DFT-PBEsol run on Al2In2AsSb3 in No. 160, at the lattice parameters of In2Al2PSb3 finished: lowest q = 0 optical phonon frequency ν_opt (minus sign if imaginary) = 26.26 cm⁻¹
DFT-PBEsol run on Al2GaP3 in No. 71, at the lattice parameters of GaAl2As3 finished: lowest q = 0 optical phonon frequency ν_opt (minus sign if imaginary) = 35.70 cm⁻¹
DFT-PBEsol run on AlAg4 in No. 71 finished: density = 9.324 g/cm³, mean nearest-neighbor separation = 2.807 Å, lattice parameter a = 2.903 Å, lattice parameter b = 3.890 Å, unit-cell parameter c = 14.46 Å, avg. NN distance at the Ag site (12 neighbors) = 2.855 Å
DFT-PBEsol run on MgLi2GeS2Se2 in No. 5 finished: heat of formation = -1.0 eV per atom
DFT (LDA) run on BaSr2H3O3Br3 in R3 finished: conduction-band effective mass = 0.32 mₑ
DFT (LDA) run on omega-phase Ti finished: lowest q = 0 optical phonon frequency ν_opt (minus sign if imaginary) = 134.4 cm⁻¹
PET-MAD-S 1.6 (machine-learned potential) run on RbBrF in No. 139 finished: bulk modulus K = 23 GPa
DFT-PBEsol run on W3Nb2Mo in No. 123 finished: bulk modulus K = 269 GPa
HSE06+BSE run on Al2YN3 in No. 36, at the lattice parameters of InAl2N3 finished: BSE refractive index at 589 nm = 2.344
GW (G0W0 from r2SCAN) run on Tl3Na2Br5 in No. 12 finished: computed Eg^dir = 4.427 eV
DFT-PBEsol run on Ge2C3 in No. 160 finished: atomic volume = 11 Å³/atom
DFT-PBEsol run on Zn4MgSe3Te2 in No. 8, ε_biax = -2% in the (001) plane finished: lowest q = 0 optical phonon frequency ν_opt (minus sign if imaginary) = 43.73 cm⁻¹
DFT (r2SCAN) run on Ca3Se2Te in No. 164, under 1 GPa pressure finished: lattice parameter a = 4.274 Å, unit-cell parameter c = 10.50 Å, density = 4.055 g/cm³, mean nearest-neighbor separation = 3.003 Å, minimum first-shell distance around Ca = 2.979 Å, maximum distance from Ca to its first-shell neighbors = 3.119 Å
DD-RSH-CAM run on ZnRb2GeSe4 in No. 121, ε_biax = -2% in the (100) plane finished: computed Eg^dir = 3.722 eV
hybrid DFT (HSE06) run on MoCdSrBaO6 in No. 216 finished: conduction-band effective mass = 1.80 mₑ
DFT (LDA) run on CuAgHgSnSe2Te2 in C2, -0.8% biaxial strain in the (010) plane finished: density of states within about 0.2 eV of the Fermi energy = 0.115 states/eV per atom